First-principles data

Calculations on Ga on C's site in C in Fd-3m (net spin 1 μB at charge 0 and 0 μB at charge -1) with r²SCAN (remark: this method missed its lab check) yield a (-1/0) defect level above the top of the valence band of 0.66 eV and a (-1/0) defect level below the bottom of the conduction band of 3.69 eV.
With HSE06-D3(BJ)//r²SCAN+rVV10, we obtain for the etch step (*Si)2(*SiH)SiH + H(g) → (*Si)(*SiH)SiH2 + *Si• (H• breaking the Si-Si back bond) on H-terminated Si(100)-(2×1), one H per dimer atom (cell area 1.18 nm²) (remark: not checked against measurements) an energy of reaction, separated reactants to product of -0.92 eV.
With transition-state theory on PBE0-D3(BJ), we obtain for the gas-phase reaction Ti(NMe2)3(NEt2) → Ti(NHEt)(NMe2)3 + C2H4 (remark: not checked against measurements) a base-10 logarithm of the high-pressure limiting rate constant (in s⁻¹) at 200 °C of -16.6, a base-10 logarithm of the high-pressure limiting rate constant (in s⁻¹) at 300 °C of -11.4 and a base-10 logarithm of the high-pressure limiting rate constant (in s⁻¹) at 400 °C of -7.8.
With RPBE, we obtain for [11̄00](224̄9) STGB of hcp Ru (remark: the same calculation in r2SCAN missed its lab check) a σ_GB (grain boundary energy) of 2.018 J m⁻².
With r²SCAN+rVV10, we obtain for pseudomorphic Ir/Zr(0001) (1-ML overlayer) (remark: the slab's magnetism may be an artefact) a work function of 4.35 eV, a minimum interatomic distance between the first monolayer and substrate Zr of 2.56 angstrom, a top-layer spin magnetic moment per atom (Hirshfeld, absolute value) of 0.07 μB and a surface d-band center vs. E_F, top layer of -1.65 eV.
Calculations on acetic acid adsorbed on dried amorphous SiO2, with strained, exposed Si and 1.4 free OH per nm² (coverage 0.69 per nm², reacted: split into C2H3O2 (on Si) and H (on O), 1 O-H bond opened) with r²SCAN+rVV10 (remark: this method missed its lab check; one small patch, and a learned potential made the glass; the surface is metastable, as it has a lower form; other products may be lower) yield a reactive adsorption energy E_ads vs. gas-phase adsorbate (more negative = stronger binding) of -2.37 eV.
With rev-vdW-DF2, we obtain for PhSH adsorbed on bare TiN(100) (coverage 0.86 per nm², intact) a shortest adsorbate–surface S–Ti distance of 2.71 angstrom.
With transition-state theory on HSE06-D3(BJ)//r²SCAN+rVV10, we obtain for the reaction O-H* + SiCl4 → O-SiCl3* + HCl (first ligand exchange) on amorphous InGaZnO₄ surface with 6.9 OH groups per square nanometer (simulation cell of area 1.16 nm²) (remark: r2SCAN+rVV10 missed its lab check on barriers; a higher saddle may lie on the way; one patch of a glass that a learned potential made) a log10(k/s⁻¹) from the adsorbed state at 100 °C of 7.7, a log10(k/s⁻¹) from the adsorbed state at 200 °C of 9.0, a log10(k/s⁻¹) from the adsorbed state at 300 °C of 9.9 and a log10(k/s⁻¹) from the adsorbed state at 400 °C of 10.4.
With r²SCAN+rVV10, we obtain for HfO₂ in space group Pca2₁ (No. 29) ((101)-oriented film under 0% epitaxial (biaxial) strain, coherent switching in which polar and spacer layers interchange) (remark: not checked against measurements) a ΔE_sw (switching barrier) of 75.9 meV per formula unit, a spontaneous polarization P_s (half the switched charge along c) of 54.0 μC/cm2 and an out-of-plane spontaneous polarization of 38.8 μC/cm2.
Calculations on 2H-WS₂ (P63/mmc) doped on the W site to Nb/(Nb + W) = 12.5% (2.3×10²¹ cm⁻³) (layered bulk, periodic dopants (q = 0), undoped r2SCAN+rVV10 cell, w/o SOC) with HSE06 on r²SCAN+rVV10 geometries (remark: not checked against measurements) yield an energy of the conduction valley at 0.25 of the way from K to H relative to the band edge (undoped host) of 0.125 eV.
Calculations on a Zn atom (bonded to 4 O; 3.93 Å from the defect) at interstitial H (charge -1; as a hydroxyl; nearest metals Ga at 2.5 Å, Ga at 2.6 Å, Ga at 2.6 Å, Ga at 2.6 Å and In at 2.6 Å) in amorphous In-Ga-Zn oxide (In:Ga:Zn = 1:2:1) with r²SCAN (remark: not checked against measurements; a learned potential made the glass; metals trap two of the electrons, and in HSE06 such forms are almost never as stable as charge +1; without the cell's charged background, about 0.2 eV higher per unit of positive charge; with the core hole its sign may differ) yield an initial-state Zn 1s core-level binding energy shift relative to the Zn average in the defect-free film of -0.12 eV and a Zn 1s binding energy shift in the initial-state approximation, relative to the same atom without the defect of 0.09 eV.
With HSE06, we obtain for V_Si in hafnon (hafnium silicate) (total magnetization (μB): 1 for q = -3, 0 for q = -4, metastable minimum for q = -4) (remark: one charge is never the lowest (negative U)) a mass-weighted displacement ΔQ between charge states -3 and -4 of 4.64 amu^½ Å and a largest single-atom relaxation between charge states -3 and -4 of 0.28 angstrom.